DFT results

When La2AuZnAg2 (Cm) is calculated with PBEsol (remark: doubtful: the cell and its end members may not have kept one structure), the excess enthalpy over a mechanical mixture of Pmm2 La2AuAg3 and Pmm2 La2AuZn3 is -15.16 meV atom⁻¹.

We ran r²SCAN+SOC on AgZn5Au2La4 (Fmm2) (remark: doubtful: it includes the strain energy of another functional's geometry) and found that its excess enthalpy over a mechanical mixture of Pmm2 La2AuAg3 and Pmm2 La2AuZn3 is -5.411 meV atom⁻¹.

When La4Au2Zn3Ag3 (Fmm2) is calculated with MACE-MPA-0 (machine-learned potential) (remark: doubtful: the cell and its end members may not have kept one structure), the excess enthalpy over a mechanical mixture of Pmm2 La2AuAg3 and Pmm2 La2AuZn3 is -17.10 meV atom⁻¹.